* amorphous In-Ga oxide (In:Ga = 3:1), In atom (with a share of the trapped electrons; neighbours O at 2.15, 2.19, 2.23, 2.25 and 2.51 Å; nearest metal Ga at 2.87 Å; 5.15 Å from the defect) at interstitial H (charge -1; as a hydroxyl; nearest metals In at 2.4 Å, In at 2.6 Å, In at 2.8 Å, In at 2.8 Å and In at 3.5 Å): HSE06 on r2SCAN geometries (remark: such values missed their lab check, which had only other elements; a learned potential made the glass; it may ionize in a larger cell; metals trap two of the electrons, and in HSE06 such forms are almost never as stable as charge +1; includes a lasting rearrangement of the glass) quadrupole coupling C_Q of ¹¹⁵In -228 MHz, field-gradient asymmetry η 0.84
* amorphous In-Zn oxide (In:Zn = 5:1), In atom (bonded to 6 O at 2.06 to 2.30 Å), defect-free, quenched sample 6: r2SCAN (remark: such values missed their lab check, which had only other elements; a learned potential made the glass) quadrupole coupling C_Q of ¹¹⁵In -143 MHz, field-gradient asymmetry η 0.87